When W3NiB3 in Cmcm is calculated with r2SCAN, the free-carrier plasma frequency is 4.20 eV, the root-mean-square Fermi velocity is 4.98 ×10⁵ m/s, the interconnect figure of merit ρλ is 14.9 ×10⁻¹⁶ Ω m², the lowest Drude plasma frequency is 3.86 eV, the maximum Drude plasma frequency is 4.39 eV and the resistivity × MFP along the best axis is 13.4 ×10⁻¹⁶ Ω m². When Ni3Sr2 in #64 is calculated with r2SCAN, the free-carrier plasma frequency is 2.48 eV, the root-mean-square Fermi velocity is 3.07 ×10⁵ m/s, the interconnect figure of merit ρλ is 26.3 ×10⁻¹⁶ Ω m², the lowest Drude plasma frequency is 1.75 eV, the maximum Drude plasma frequency is 3.06 eV and the resistivity × MFP along the best axis is 18.4 ×10⁻¹⁶ Ω m².